First-principles data

Compound	Case	Functional	Remark	Energy of the molecule beside the bond before it reacts (relative to the free gas and the empty glass) [eV]
a-SiCN:H with 39 at.% H (modeled as Si36N22C28H54)	reaction Si-H + H2O → Si-OH + H2 of one molecule with one Si-H bond, at one 1.49 Å bond picked as typical, with the attacked Si bonded to 1 H, 1 N and 2 C, and the leaving H to 1 Si	rev-vdW-DF2 on r2SCAN+rVV10 geometries	not checked against measurements; the glass is a bond-switching model	-0.59
phosphorus-doped oxide (PSG) with 1 P per 8 Si (Si32P4O74 cell)	reaction Si-O + HF → Si-F + H-O of one molecule with one Si-O bond, at one 1.62 Å bond picked as typical, with the attacked Si bonded to 4 O, and the leaving O to 2 Si at an angle of 148° to the bond	r2SCAN on r2SCAN+rVV10 geometries	not checked against measurements; the glass is a bond-switching model	-0.20
organosilicate glass (SiCOH) with two methyl groups to three Si (modelled as Si27C18O45H54)	reaction Si-CH3 + H2 → Si-H + CH4 of one molecule with one Si-CH3 bond, at one 1.84 Å bond picked as typical, with the attacked Si bonded to 3 O and 1 C, and the leaving C to 3 H and 1 Si at angles of 110°, 110° and 111° to the bond	rev-vdW-DF2 on r2SCAN+rVV10 geometries	not checked against measurements; the glass is a bond-switching model	-0.14
Al2SiO5 (amorphous)	reaction Si-O + NH3 → Si-NH2 + H-O of one molecule with one Si-O bond, at one 1.66 Å bond picked as typical, with the attacked Si bonded to 4 O, and the leaving O to 1 Si and 2 Al at angles of 106° and 116° to the bond	r2SCAN on r2SCAN+rVV10 geometries	not checked against measurements; a learned potential made the glass; other bonds change too; the search is unsure in glasses with a metal	-0.42